First-principles data

Si8C5Ge3 (Pm) was studied in SevenNet-l3i5 (machine-learned potential), where its shear modulus (VRH average) equals 51.58 GPa, its Young's modulus (Voigt–Reuss–Hill average) equals 136.1 GPa, its Poisson's ratio from the Hill-averaged bulk and shear moduli equals 0.319, its longitudinal sound speed in the polycrystalline material equals 7.203 km s⁻¹, its transverse sound velocity vt of the polycrystalline aggregate equals 3.713 km s⁻¹ and its elastic Debye temperature θD equals 514.3 K.